crystal; case; functional; remark; result
amorphous InGaZnO4 (cooled at 270 K/ps); O atom (bonded to 2 In and 1 Zn at 1.93 to 2.07 Å), defect-free, quenched sample 8; HSE06 on r2SCAN geometries; "such values missed their lab check; a learned potential made the glass"; ¹⁷O C_Q 4.66 MHz
amorphous In-Ga-Zn-O (In:Ga:Zn = 3:1:1); "O atom (bonded to 3 In and 1 Ga; 3.03 Å from the defect) at an O vacancy (charge 0; the missing O was bonded to 3 In; nearest metals In at 1.9 Å, In at 1.9 Å, In at 2.0 Å, Ga at 3.5 Å and In at 3.8 Å)"; HSE06 on r2SCAN geometries; "such values missed their lab check; a learned potential made the glass"; ¹⁷O C_Q -2.78 MHz
amorphous indium zinc oxide with an atomic In:Zn ratio of 1:3; "O atom (bonded to 1 In and 3 Zn; 3.44 Å from the defect) at an O vacancy holding one H (charge +1; as H on metal; the missing O was bonded to 1 In and 3 Zn; nearest metals Zn at 1.9 Å, Zn at 2.0 Å, In at 2.3 Å, Zn at 2.4 Å and Zn at 3.1 Å)"; DFT-r2SCAN; "such values missed their lab check; a learned potential made the glass"; "¹⁷O C_Q 1.47 MHz; EFG asymmetry parameter η 0.56"
amorphous In-Ga-Zn-O (In:Ga:Zn = 3:1:2); O atom (bonded to 3 In and 1 Zn at 1.94 to 2.24 Å), quenched, defect-free, sample ID 6; r2SCAN with semicore states; "such values missed their lab check; a learned potential made the glass"; ¹⁷O C_Q 1.94 MHz
amorphous In-Ga-Zn-O (In:Ga:Zn = 4:2:3); "O atom (bonded to 1 In and 2 Zn; 3.94 Å from the defect) at an O vacancy (charge 0; the missing O was bonded to 2 In and 2 Zn; nearest metals In at 1.7 Å, In at 2.2 Å, Zn at 2.2 Å, Zn at 2.6 Å and In at 3.4 Å)"; DFT-r2SCAN; "such values missed their lab check; a learned potential made the glass"; "¹⁷O C_Q 4.97 MHz; EFG asymmetry parameter η 0.32"
amorphous In-Ga-Zn oxide (In:Ga:Zn = 1:1:4); "O atom (bonded to 1 Ga and 3 Zn; 2.87 Å from the defect) at an O vacancy holding two H (charge +2; as one H on metal and a hydroxyl; the missing O was bonded to 2 Ga and 1 Zn; nearest metals Ga at 1.8 Å, Zn at 1.9 Å, Ga at 2.0 Å, Ga at 3.2 Å and Ga at 3.4 Å)"; LAK on r2SCAN geometries; "such values missed their lab check; a learned potential made the glass"; ¹⁷O C_Q -3.08 MHz
amorphous In-Ga-Zn-O (In:Ga:Zn = 2:1:1); "O atom (bonded to 1 In and 2 Ga; to 1 In, 2 Ga and 1 Zn without the defect; 2.22 Å from the defect) at an O vacancy holding two H (charge 0; as two H on metals; the missing O was bonded to 1 In, 1 Ga and 1 Zn; nearest metals Zn at 1.5 Å, Ga at 2.0 Å, In at 2.2 Å, Ga at 2.8 Å and Zn at 3.7 Å)"; HSE06 on r2SCAN geometries; "such values missed their lab check; a learned potential made the glass"; ¹⁷O C_Q 5.20 MHz
amorphous indium gallium oxide with an atomic In:Ga ratio of 1:2; "O atom (bonded to 3 Ga; 3.87 Å from the defect) at interstitial H (charge -1; as H on metal; nearest metals Ga at 1.5 Å, Ga at 2.1 Å, In at 2.8 Å, Ga at 2.8 Å and In at 2.9 Å)"; LAK on r2SCAN geometries; "such values missed their lab check; a learned potential made the glass; usually not the lowest form at this charge"; ¹⁷O C_Q 5.33 MHz
amorphous gallium zinc oxide with an atomic Ga:Zn ratio of 1:5; "O atom (bonded to 2 Ga and 1 Zn; 2.74 Å from the defect) at interstitial H (charge +1; as a hydroxyl; nearest metals Zn at 2.4 Å, Zn at 2.5 Å, Zn at 2.5 Å, Zn at 2.6 Å and Zn at 2.6 Å)"; LAK on r2SCAN geometries; "such values missed their lab check; a learned potential made the glass"; ¹⁷O C_Q 4.65 MHz
amorphous In-Ga-Zn oxide (In:Ga:Zn = 1:2:1); "O atom (bonded to 1 In, 2 Ga and 1 Zn; 2.93 Å from the defect) at interstitial H (charge -1; as H on metal; nearest metals Ga at 1.6 Å, Zn at 2.1 Å, Ga at 2.7 Å, Ga at 3.1 Å and Ga at 3.2 Å)"; LAK on r2SCAN geometries; "such values missed their lab check; a learned potential made the glass; usually not the lowest form at this charge; includes a lasting rearrangement of the glass"; ¹⁷O C_Q -2.58 MHz
amorphous In-Ga-Zn oxide (In:Ga:Zn = 4:1:1); "O atom (bonded to 3 In; 2.94 Å from the defect) at an O vacancy (charge 0; the missing O was bonded to 4 In; nearest metals In at 1.6 Å, In at 2.0 Å, In at 2.2 Å, In at 2.6 Å and Ga at 3.7 Å)"; DFT-r2SCAN; "such values missed their lab check; a learned potential made the glass; it may ionize in a larger cell"; "¹⁷O C_Q 5.00 MHz; EFG asymmetry parameter η 0.55"
amorphous In-Ga-Zn-O (In:Ga:Zn = 1:3:6); "O atom (bonded to 4 Zn; 3.03 Å from the defect) at an O vacancy holding two H (charge +2; as one H on metal and a hydroxyl; the missing O was bonded to 1 In, 1 Ga and 2 Zn; nearest metals Ga at 1.9 Å, Zn at 2.0 Å, Zn at 2.2 Å, In at 3.1 Å and Ga at 3.5 Å)"; LAK on r2SCAN geometries; "such values missed their lab check; a learned potential made the glass"; ¹⁷O C_Q -0.85 MHz
amorphous gallium zinc oxide with an atomic Ga:Zn ratio of 5:1; "O atom (bonded to 3 Ga; 2.87 Å from the defect) at an O vacancy (charge +2; the missing O was bonded to 3 Ga and 1 Zn; nearest metals Ga at 1.9 Å, Zn at 2.4 Å, Ga at 2.4 Å, Ga at 2.5 Å and Ga at 3.2 Å)"; DFT-r2SCAN; "such values missed their lab check; a learned potential made the glass"; "¹⁷O C_Q 4.56 MHz; EFG asymmetry parameter η 0.60"
amorphous Ga-Zn oxide (Ga:Zn = 1:2); "O atom (bonded to 4 Zn; 3.44 Å from the defect) at interstitial H (charge +1; as a hydroxyl; nearest metals Ga at 2.4 Å, Zn at 2.5 Å, Zn at 2.6 Å, Ga at 2.8 Å and Zn at 3.1 Å)"; HSE06 on r2SCAN geometries; "such values missed their lab check; a learned potential made the glass"; ¹⁷O C_Q 3.87 MHz
amorphous indium gallium oxide with an atomic In:Ga ratio of 3:1; "O atom (bonded to 1 In and 2 Ga; 3.42 Å from the defect) at an O vacancy (charge +2; the missing O was bonded to 2 In and 1 Ga; nearest metals In at 2.4 Å, In at 2.5 Å, Ga at 3.0 Å, In at 3.2 Å and Ga at 3.4 Å)"; HSE06 on r2SCAN geometries; "such values missed their lab check; a learned potential made the glass; the sign means little, as η is near 1"; ¹⁷O C_Q 5.43 MHz
amorphous In-Ga-Zn oxide (In:Ga:Zn = 1:1:2); O atom (bonded to 1 Ga and 2 Zn at 1.83 to 1.92 Å), defect-free, quenched sample 6; LAK on r2SCAN geometries; "such values missed their lab check; a learned potential made the glass"; ¹⁷O C_Q 4.48 MHz